First-principles data

## bare Ru(0001), reaction HfCp(NMe2)3 → C11H22HfN3* + H* (by C-H scission; HfCp(NMe2)3 = (cyclopentadienyl)tris(dimethylamido)hafnium) at a full inhibitor layer of 3-hexyne (bound by hexyne → C6H9* + ½ H2; 3.2 per nm²), 1.57 nm² cell
rev-vdW-DF2//r2SCAN+rVV10 results
remark: not checked against measurements
transition-state energy (relative to the separated reactants): 1.27 eV
activation barrier (from the adsorbed state): 2.00 eV
shift of the transition-state energy by the inhibitor (inhibited less uninhibited surface, each at its best site): 3.60 eV

## bare copper(111), reaction HfCp(NMe2)3 → Hf(C5H5)(NMe2)2* + NMe2* (HfCp(NMe2)3 = (cyclopentadienyl)tris(dimethylamido)hafnium) at a full inhibitor layer of methanesulfonic acid (bound by MeSO3H → CH3SO3* + ½ H2; 5.4 per nm²), surface cell area 1.48 nm²
r2SCAN+rVV10 results
remark: not checked against measurements; a lower path may exist; a surface atom is drawn up, over an unknown barrier; an inhibitor lifts off the surface, over an unknown barrier; an unconfirmed saddle; includes a rearrangement of the surface; the inhibitors move aside, over an unknown barrier; the reference layer relaxed to a lower form
transition-state energy (relative to the separated reactants): 1.00 eV
activation barrier (from the adsorbed state): 1.74 eV
shift of the transition-state energy by the inhibitor (inhibited less uninhibited surface, each at its best site): 1.77 eV

## bare tungsten(110), reaction Mo(PhEt)2 → C16H19Mo* + H* (by C-H scission; Mo(PhEt)2 = bis(ethylbenzene)molybdenum) at a full inhibitor layer of (dimethylamino)trimethylsilane (bound by SiMe3(NMe2) → SiC5H14N* + ½ H2; 2.0 per nm²), surface cell area 1.48 nm²
rev-vdW-DF2//r2SCAN+rVV10 results
remark: not checked against measurements; a structure isn't fully relaxed; an unconfirmed saddle; other bonds change too; the inhibitors move aside, over an unknown barrier
transition-state energy (relative to the separated reactants): 1.03 eV
shift of the transition-state energy by the inhibitor (inhibited less uninhibited surface, each at its best site): 4.28 eV

## hydrogenated amorphous silicon carbide (SiC:H) with 42% H (modelled as Si40C44H60), reaction Si-CH3 + NH3 → Si-NH2 + CH4 of one molecule with one Si-CH3 bond, at one 1.88 Å bond picked as typical, with the attacked Si bonded to 4 C, and the leaving C to 3 H and 1 Si at angles of 106°, 108° and 120° to the bond
r2SCAN+rVV10 results
remark: barely checked against measurements; the glass is a bond-switching model; probably about 0.2 eV too low, to judge by coupled cluster on molecules
transition-state energy (relative to the free gas and the empty glass): 2.52 eV
activation barrier (from the molecule's lowest state beside the bond): 2.56 eV

## bare molybdenum(110), reaction MoO2Cl2 → MoO2Cl* + Cl* at a full inhibitor layer of ethanol (bound by EtOH → C2H5O* + ½ H2; 5.9 per nm²), surface cell area 1.54 nm²
r2SCAN+rVV10 results
remark: not checked against measurements; the inhibitors move aside, over an unknown barrier; the top may be a constrained point on the way into the layer
transition-state energy (relative to the separated reactants): -1.13 eV

## non-crystalline Al₂O₃ with 7.2 surface OH groups per square nanometer, reaction Mo(CO)6 → Mo(CO)5* + CO at a full inhibitor layer of 1-octanethiol (bound by OctSH + OH* → C8H17S* + H2O; 4.5 per nm²), less one molecule per cell,, surface cell area 1.11 nm²
rev-vdW-DF2//r2SCAN+rVV10 results
remark: not checked against measurements; from a constrained structure, not a true saddle; one patch of a glass that a learned potential made; the slab has a lower form
transition-state energy (relative to the separated reactants): 3.88 eV
activation barrier (from the adsorbed state): 4.28 eV

## organosilicate glass (SiCOH) with CH3/Si = 1 (Si₂₂C₂₂O₃₃H₆₆ model), reaction Si-CH3 + HCl → Si-Cl + CH4 of one molecule with one Si-CH3 bond, for one representative 1.84 Å Si–C bond, attacked Si coordinated by 3 O and 1 C, leaving C by 3 H and 1 Si, at 109°, 112° and 112° to the breaking bond
PBE0-D3(BJ) on r2SCAN+rVV10 geometries results
remark: barely checked against measurements; the glass is a bond-switching model; probably about 0.2 eV too low, to judge by coupled cluster on molecules
transition-state energy (relative to the free gas and the empty glass): 1.71 eV
activation barrier (from the molecule's lowest state beside the bond): 2.20 eV

## amorphous Si₃N₄ with surface densities of 4.3 NH₂ and 4.3 NH per nm², reaction N-H* + MoO2Cl2 → N-MoO2Cl* + HCl at a full inhibitor layer of 1,2-ethanedithiol (bound by ethanedithiol + NH2* → C2H5S2* + NH3; 3.4 per nm²), surface cell area 1.16 nm²
rev-vdW-DF2//r2SCAN+rVV10 results
remark: not checked against measurements; its edge-sharing tetrahedra may be unusually reactive; one patch of a glass that a learned potential made; the reference layer relaxed to a lower form; the slab has a lower form
transition-state energy (relative to the separated reactants): 0.77 eV
activation barrier (from the adsorbed state): 1.31 eV
reaction energy (from the separated reactants to the adsorbed products): 0.44 eV
reaction energy (from the separated reactants to the separated products): 0.46 eV

## SiO₂ in a low-density amorphous state, reaction Si-O + H2O → Si-OH + H-O of one molecule with one Si-O bond, representative scissile bond of 1.61 Å, attacked Si center 4-fold coordinated by O, departing O 2-fold by Si with a bond angle of 146°
r2SCAN on r2SCAN+rVV10 geometries results
remark: barely checked against measurements; the glass is a bond-switching model; probably about 0.2 eV too low, to judge by coupled cluster on molecules
transition-state energy (relative to the free gas and the empty glass): 1.38 eV
activation barrier (from the molecule's lowest state beside the bond): 1.64 eV

## hydrogenated amorphous silicon carbon nitride (SiCN:H) with 39 at.% H (model composition Si₃₆N₂₂C₂₈H₅₄), reaction Si-H + HBr → Si-Br + H2 of one molecule with one Si-H bond, for one typical Si–H bond of length 1.49 Å, with Si bound to 2 H and 2 C and the departing H bound to 1 Si
rev-vdW-DF2 on r2SCAN+rVV10 geometries results
remark: barely checked against measurements; the glass is a bond-switching model; probably about 0.2 eV too low, to judge by coupled cluster on molecules
transition-state energy (relative to the free gas and the empty glass): 0.93 eV
activation barrier (from the molecule's lowest state beside the bond): 1.29 eV

## amorphous Zn2SiO4, reaction Zn-O + H2O → Zn-OH + H-O of one molecule with one Zn-O bond, lowest found in a search over such bonds
r2SCAN+rVV10 results
remark: barely checked against measurements; a learned potential made the glass; probably about 0.2 eV too low, to judge by coupled cluster on molecules; the search is unsure in glasses with a metal; the molecule may have easier ways to react; the attacked bond doesn't fully break
transition-state energy (relative to the free gas and the empty glass): -0.83 eV

## bare TiN(100), reaction Ru(EtCp)(dmpd) → Ru(EtCp)* + dmpd* (Ru(EtCp)(dmpd) = (2,4-dimethylpentadienyl)(ethylcyclopentadienyl)ruthenium) at a full inhibitor layer of butylphosphonic acid (bound by BuPO3H2 → PC4H10O3* + ½ H2; 5.6 per nm²), 1.78 nm² cell
rev-vdW-DF2//r2SCAN+rVV10 results
remark: not checked against measurements; a structure isn't fully relaxed; a surface atom is drawn up, over an unknown barrier; from a constrained structure, not a true saddle; its electronic state is in doubt
transition-state energy (relative to the separated reactants): 10.88 eV
activation barrier (from the adsorbed state): 11.28 eV
shift of the transition-state energy by the inhibitor (inhibited less uninhibited surface, each at its best site): 10.50 eV